DFT results

Calculations on the (010) surface of Ca2InRhO6 (P21/c) (ending in O over O, from the bulk band edges) with DFT-r2SCAN yield an EA of 5.40 eV.
With DFT-HSE06, we obtain for the (101) facet of tetragonal BiCuOSe (bismuth copper oxyselenide) (P4/nmm) (top layer Se, then CuO, from the bulk band edges) an EA of 4.38 eV.
With DFT-HSE06, we obtain for the (0001) facet of rhombohedral CaCrF6 (R-3) (top layer a half layer of Ca, then 3 F, from the bulk band edges) an EA of 7.06 eV.
Calculations on the (010) surface of BaSi6N8 (Imm2) (ending in 2 N over N, from the bulk band edges) with DFT-r2SCAN yield an EA of 2.32 eV.
Calculations on the (001) surface of BiCuW2O8 (P-1) (ending in half a plane of Bi over O, from the bulk band edges) with DFT-HSE06 yield an EA of 2.89 eV.
Calculations on the (101) facet of tetragonal TiSn2O6 (P42/mnm) (top layer O, then Ti, from the bulk band edges) with DFT-HSE06 yield an EA of 5.07 eV.
With DFT-r2SCAN, we obtain for the (100) facet of monoclinic GaTaO4 (gallium tantalate) (C2/m) (top layer O, then Ga, O and O, from the bulk band edges) an EA of 3.20 eV.
Calculations on the (010) surface of Ba2Sc2O5 (Pbam) (ending in O over BaSc, from the bulk band edges) with DFT-HSE06 yield an EA of 0.36 eV.
Calculations on the (100) surface of PbTiO3 (P2/c) (ending in half a plane of Pb over O, from the bulk band edges) with DFT-r2SCAN yield an EA of 1.95 eV.
Calculations on the (131) facet of monoclinic Ca5CoO6 (C2/m) (top layer Ca5CoO6, then Ca5CoO6, from the bulk band edges) with r2SCAN+U yield an EA of 0.96 eV.
With DFT-HSE06, we obtain for the (01-11) facet of α-magnesium antimonide (top layer Sb, then Mg, from the bulk band edges) an EA of 4.56 eV. Measurements on Mg3Sb2 (P-3m1) find an electron affinity of 3 eV.
Calculations on the (010) facet of triclinic TmWO4Cl (P-1) (top layer Cl, then O, from the bulk band edges) with DFT-HSE06 (remark: 4f levels left out) yield an EA of 4.33 eV.
With DFT-HSE06, we obtain for the (100) facet of tetragonal strontium hafnate (I4/mcm) (top layer O, then SrHfO, from the bulk band edges) an EA of 1.46 eV.
Calculations on the (110) facet of cubic ordered Cd0.25Zn0.75Te (P-43m) (top layer CdZnTe2, then Te, from the bulk band edges) with r2SCAN+rVV10 yield an EA of 3.81 eV.
With DFT-HSE06, we obtain for the (112) facet of orthorhombic BiPS4 (bismuth thiophosphate) (Ibca) (top layer 2 S, then a half layer of S and 2 S, from the bulk band edges) an EA of 4.60 eV.
Calculations on the (01-15) facet of rhombohedral BaSr2V2O8 (R-3m) (top layer 3 O, then O, from the bulk band edges) with DFT-HSE06 yield an EA of 2.30 eV.
With r2SCAN+U, we obtain for the (10-11) facet of rhombohedral MgCrF6 (R-3) (top layer a half layer of Mg, then F, from the bulk band edges) an EA of 8.15 eV.
With DFT-r2SCAN, we obtain for the (010) facet of monoclinic DyP5 (P21/m) (top layer DyP, then P, from the bulk band edges) (remark: 4f levels left out) an EA of 4.11 eV.
With r2SCAN+rVV10, we obtain for the (001) facet of tetragonal ordered Mg0.25Hg0.75Se (I-42m) (top layer a half layer of Hg, then 2 Se, from the bulk band edges) an EA of 5.34 eV.
Calculations on the (100) facet of tetragonal MgAl2Te4 (I-4) (top layer Te, then a half layer of Te and MgAl2, from the bulk band edges) with r2SCAN+rVV10 yield an EA of 3.88 eV.
Calculations on the (101) surface of CdSiN2 (I-42d) (ending in half a plane of N over Cd, from the bulk band edges) with DFT-r2SCAN yield an EA of 2.86 eV.
Calculations on the (210) facet of cubic ordered In0.75Al0.25As (P-43m) (top layer As, then InAl, from the bulk band edges) with DFT-HSE06 yield an EA of 4.10 eV.
Calculations on the (001) facet of monoclinic K3HSe2O8 (tripotassium hydrogen diselenate) (C2/c) (top layer a half layer of K, then K and 2 O, from the bulk band edges) with DFT-HSE06 yield an EA of 1.18 eV.
With DFT-HSE06, we obtain for the (01-12) surface of Gd2(C3H2O6)3·6H2O (R32) (ending in O (out of HO) over C, H (out of HO) and CHO, from the bulk band edges) an EA of 2.36 eV.